With DFT-PBEsol, we obtain for a two-dimensional (2D) nanosheet of BiSbTe3 a lattice constant a of 4.281 Å, a mean nearest-neighbour (NN) spacing of 3.033 Å and a height difference Δz between the highest and lowest atoms of 7.424 Å.
With DFT-PBE, we obtain for Pd2Ni2SiGe3 in Pm (+2.4% biaxial strain in the (001) plane) a lattice constant a of 5.781 Å, a b of 3.554 Å, a cell parameter along the c axis of 5.882 Å, a density of 7.918 g/cm3, a mean nearest-neighbour (NN) spacing of 2.404 Å and a minimum first-shell coordination distance d_min of Ge of 2.368 Å.